[transition-state theory on r2SCAN+rVV10] α-cristobalite SiO2(101) with 4.9 single silanols per nm², reaction O-Fe(iPr-amd)* + HCOOH → O-Fe(O2CH)* + HiPr-amd (co-reactant's ligand exchange; following O-H* + Fe(iPr-amd)2 → O-Fe(iPr-amd)* + HiPr-amd; the grafted Fe is bonded to one O and one OH of the surface; iPr-amd = N,N'-diisopropylacetamidinato), 1.63 nm² cell (remark: this method missed its lab check on barriers; a lower path may exist; the products lie above the transition state): log₁₀ of the first-order rate constant for reaction from the adsorbed state, in s⁻¹, at 100 °C = 11.2, log₁₀ of the first-order rate constant for reaction from the adsorbed state, in s⁻¹, at 200 °C = 11.6, log₁₀ of the first-order rate constant for reaction from the adsorbed state, in s⁻¹, at 300 °C = 11.9, log₁₀ of the first-order rate constant for reaction from the adsorbed state, in s⁻¹, at 400 °C = 12.0
[dielectric-dependent r2SCAN hybrid on r2SCAN geometries] cubic ZnTe (zinc telluride) [F-43m], Cd_Zn at the perfect screw dislocation, 1/2⟨110⟩ Burgers vector, ⟨110⟩ line direction, most stable core configuration found, defect spacing 17.3 Å along the line (remark: the same calculation in r2SCAN missed its lab check in Si): E_b to the dislocation (q = 0, E_b > 0 attractive) = 0.20 eV
[rev-vdW-DF2] Sc in place of one Si atom 0.6 Å below the Co/Si-terminated CoSi(100) surface: Sc height above the topmost atoms of the clean surface = -0.23 Å, displacement Δr of Sc from its nominal lattice site = 0.42 Å, closest scandium–cobalt contact distance = 2.37 Å, closest scandium–silicon contact distance = 2.72 Å, Bader charge on Sc = 1.32 e, largest atomic displacement in the host lattice = 0.23 Å
[r²SCAN] low-density a-InGaZnO4 model with ρ = 4.75 g·cm⁻³, O atom (bonded to 1 In and 2 Zn; 2.72 Å from the defect) at an O vacancy with one H 4.1 Å away (charge +1; as H on metal; the missing O was bonded to 2 Ga and 1 Zn; the metals nearest to the vacant site are Zn at 2.0 Å, Ga at 2.5 Å, Ga at 3.3 Å, In at 3.6 Å and In at 3.7 Å) (remark: not checked against measurements; a learned potential made the glass; includes a lasting rearrangement of the glass; without the cell's charged background, about 0.2 eV higher per unit of positive charge; with the core hole its sign may differ): initial-state O 1s core-level binding energy shift relative to the O average in the defect-free film = 0.07 eV, initial-state contribution to the O 1s binding energy shift, referenced to the same atom with no defect present = 0.31 eV
[rev-vdW-DF2] β-Si3N4(0001) surface terminated with 6.0 NH2 and 6.0 NH per nm², band of the N-H stretch of hydrogen-bonded NH bonded to two Si (one mode per cell) at the reacting site after the step Ru(dmbd)(CO)3 → Ru(dmbd)(CO)2* + CO (dmbd = 2,3-dimethylbutadiene), computational cell 1.5 nm² in area (remark: not checked against measurements; the product may have lower forms): integrated IR absorption intensity per cell, polarised along the surface normal = 4.0 km/mol
[PBE0-D3(BJ)/SMD//B3LYP-D4] Si(OH)3-F + H3O⁺(aq) (acid hydrolysis, Si–F cleavage), 6 additional explicit H₂O, etchant at 1 mol L⁻¹, associative reaction path (remark: this method missed its lab check; in ωB97M-V/SMD it lies below a neighboring minimum, so is no barrier from that side; probably too high, as the hydronium must stay beside the bond): ΔG of TS2 vs. separated reactants (H transfer, 25 °C) = 46.6 kJ mol⁻¹
[RPBE on rescaled r2SCAN geometries] orthorhombic NiSi (nickel silicide) [Pnma], germanium–oxygen pair, where germanium replaces silicon and oxygen is displaced from the center of a vacant nickel site,, MnP-type, 96-site supercell, pair separation 4.56 Å, lattice-site separation 3.48 Å, no common host neighbors, O coordinated by 3 Si (remark: not checked against measurements; may include binding to the vacancy beside O): E_bind (> 0 attractive, < 0 repulsive) = -0.020 eV
[rev-vdW-DF2] crystalline V(C5H5)2, P21/c molecular crystal with 2 formula units in the primitive unit cell (remark: this method missed its lab check on differences between like compounds; melting and decomposition are ignored; this method overstates metal-organics' vapor pressures, on average over tenfold; this functional's sublimation energies depend on the pseudopotentials): log10 VP (Pa, 0 °C) = -0.6
[r2SCAN+rVV10] Pca2_1 Hf0.5Zr0.5O2(111) ferroelectric capacitor with Ir(111) electrodes under short-circuit boundary conditions, 6 cation planes thick, ordered alloy, fcc Ir strained to fit the film, abrupt single-domain model, polarization counted from cubic fluorite, with 1/2 O added for each outermost cation at its top interface, polarized toward the top interface, at the interface that the polarization points away from (remark: not checked against measurements): interfacial O–Ir contact density (O in the film, Ir in the electrode) = 8.8 per nm², minimum d(O–Ir) across the interface (film O, electrode Ir) = 1.98 Å, avg. contact length, film O to electrode Ir = 2.14 Å, interfacial Hf–Ir contact density (Hf in the film, Ir in the electrode) = 15.5 per nm², minimum d(Hf–Ir) across the interface (film Hf, electrode Ir) = 3.00 Å, avg. contact length, film Hf to electrode Ir = 3.46 Å
[PBEsol] C diffusion along the Σ13 (31-40)[0001] symmetric tilt grain boundary in hcp Ru (remark: the same calculation in r2SCAN missed its lab check): segregation energy from the energetically most favorable site in bulk ruthenium (negative if exothermic) = -1.30 eV
[PBEsol] H/Si(110) (H-capped everywhere but the reacting site), band of the bend of SiH bonded to three Si (4 modes per cell) at the reacting site after the step Br* + H* → HBr(g) (at two bonded surface atoms (Ge-Br and Ge-H)), computational cell 1.3 nm² in area (remark: not checked against measurements; the product may have lower forms): integrated IR absorption intensity per cell, polarised along the surface normal = 1.5 km/mol
[r²SCAN] zinc-blende Si0.5Ge0.5 [F-43m], O_i–B_Si pair, an ordered alloy, charge -1, C1 but nearly Cs symmetry, local vibrational mode: the 3rd highest of 6, mainly a stretch of Ge-B (remark: the structure may be metastable in r2SCAN; less sure, as it changed much with one k-point): ¹¹B→¹⁰B isotope shift of the harmonic frequency for the defect's B atom = 24.4 cm^-1